Calculated properties

M-phase (P21/c) Hf0.5Zr0.5O2 (110) film with 8 layers of metal ions and vacuum on both sides, lateral cell dimensions optimized, areas counted as cut, Hf and Zr on alternating atomic planes, nothing adsorbed | r2SCAN+rVV10 (remark: not checked against measurements) | specific surface energy (mean of both faces): 1.77 J m⁻² | energy above the bulk monoclinic (P21/c) polymorph: 526.6 meV per cation | bulk energy of the parent phase with respect to monoclinic P21/c bulk: 0.4 meV per cation | vacuum-level difference ΔE_vac between the two sides (absolute value): 0.02 eV
M-phase (P21/c) ZrO2 (010) film with 6 layers of metal ions and vacuum on both sides, relaxed in-plane lattice parameters, as-cut surface areas, clean surfaces | PBEsol on r2SCAN+rVV10 geometries (remark: not checked against measurements) | specific surface energy (mean of both faces): 1.28 J m⁻² | energy above the bulk monoclinic (P21/c) polymorph: 355.9 meV per cation | vacuum-level difference ΔE_vac between the two sides (absolute value): 0.00 eV
a free-standing (100) film of 6 cation layers cut from non-polar orthorhombic (Pbcn) HfO2, indexed on a 4.9 × 5.7 × 5.2 Å cell, at +3% biaxial strain, bare | LDA on r2SCAN+rVV10 geometries (remark: not checked against measurements) | specific surface energy (mean of both faces, relative to the equally strained crystal): 1.83 J m⁻² | energy difference ΔE relative to the undeformed monoclinic (P21/c) bulk crystal: 841.9 meV per cation | energy of the equally strained parent crystal relative to the unstrained bulk monoclinic (P21/c) phase: 242.5 meV per cation | vacuum-level difference ΔE_vac between the two sides (absolute value): 0.00 eV
cubic NiSi2(331) [Fm-3m], outer planes as cut: Si/Ni/Si/Si at depths of 0.0/0.3/0.6/1.2 Å | RPBE//rev-vdW-DF2 (remark: not checked against measurements) | specific surface energy: 0.97 J m⁻²
free-standing (100)-cut slab of Pbca TiO2 (brookite) containing 6 layers of metal atoms, planes indexed using lattice constants 9.2, 5.4, 5.1 Å, after adsorption of 1 HCl on each face of the 28 Å² cell | LDA on r2SCAN+rVV10 geometries (remark: not checked against measurements) | specific surface energy (mean of both faces, relative to the crystal and free HCl at 0 K): 0.32 J m⁻² | average adsorption energy E_ads per HCl molecule, referenced to the clean slab (negative if favourable): -1.547 eV